DFT results

* C dangling bond (backed by three C, a C on a Si site of the top layer) with N in place of the C near the interface of SiO2 on the polar faces of 4H-SiC (model 4), 1.1 Å inside 4H-SiC from interface 1, SiO2/4H-SiC on the (0001) Si face: HSE06 (remark: one site in one model; one charge is only metastable; this method missed its lab check) thermodynamic transition level ε(+2/+1) relative to the 4H-SiC valence band maximum -0.38 eV, thermodynamic transition level ε(0/-1) relative to the 4H-SiC valence band maximum 3.35 eV, thermodynamic transition level ε(-1/-2) relative to the 4H-SiC valence band maximum 3.44 eV